{"formula": "TiCu2Ir", "sg": "Fm-3m", "xc": "PBEsol", "remark": "without LO-TO splitting", "ω_max(Γ) [1/cm]": 231}
{"formula": "tetragonal Al2PdRu", "sg": "P4/mmm, no. 123", "xc": "RPA@r²SCAN", "remark": "doubtful: the cell and its end members may not have kept one structure", "mixing energy relative to PdAl and RuAl in the Pm-3m structure [meV per atom]": -88.45}
{"formula": "trigonal CuSrLiF6", "sg": "P312, no. 149", "xc": "PBEsol", "net spin moment [μ_B/atom]": 0.2}
{"formula": "tetragonal ZnNiPtAg", "sg": "I-4m2, no. 119", "xc": "LDA", "DOS near EF (about ±0.2 eV) [states/eV per atom]": 0.599, "mean Fermi speed [10⁵ m/s]": 5.003}
{"formula": "tetragonal RhAl", "sg": "I41/amd, no. 141", "xc": "HSE06", "calculated band gap [eV]": 0.0}
{"formula": "Ti4PtZn", "sg": "P4/mmm", "xc": "r2SCAN", "E_form [eV atom⁻¹]": -0.5}
{"formula": "tetragonal SnTaBa2O6", "sg": "P4/mmm, no. 123", "case": "uniaxially strained by +1.5% along [110]", "xc": "PBEsol", "lowest zone-center optical phonon frequency (negative if imaginary) [1/cm]": -62.05}
{"formula": "monoclinic Hf2H4Se3S", "sg": "Cm, no. 8", "xc": "rVV10", "remark": "doubtful: the differences between the cells may be largely numerical noise or rounding", "maximum zone-centre phonon frequency ω_max of the modelled cell [1/cm]": 4276}